crystal & symmetry & case & method & remark & initial-state O 1s binding-energy shift from the perfect crystal (mean over 3 atoms 1.5 Å from the defect's centre) [eV] & initial-state O 1s binding-energy shift from the perfect crystal (mean over 3 atoms 2.7 Å from the defect's centre) [eV] & initial-state O 1s binding-energy shift from the perfect crystal (mean over 3 atoms 2.8 Å from the defect's centre) [eV] \\
\hline
α-aluminium oxide & R-3c, #167 & Ga–Ge complex (Ga_Al–Ge_Al), q = +1 & DFT-r2SCAN & such values missed their lab check & 1.01 & 0.69 & 1.12 \\